First-principles data

compound	symmetry	method	ΔE<sub>f</sub> [eV atom⁻¹]
Ba<sub>2</sub>NiIrO<sub>6</sub>	P-6m2, No. 187	r2SCAN+U	-1.92
GaV<sub>3</sub>O<sub>9</sub>	P6<sub>3</sub>/m, No. 176	r2SCAN meta-GGA	-2.39
LiTi2Ta3N6	P63/mcm	r2SCAN meta-GGA	-1.59
InVTe<sub>2</sub>O<sub>8</sub>	P2<sub>1</sub>/c, No. 14	r2SCAN+rVV10	-1.74